Within hybrid DFT (HSE06), O substituting for As in InGa4P3As2 in I-4m2 (1 in 6) is found to have a calculated largest E_g near the Fermi energy of 1.061 eV and a calculated E_LUMO − E_HOMO of 0.000 eV.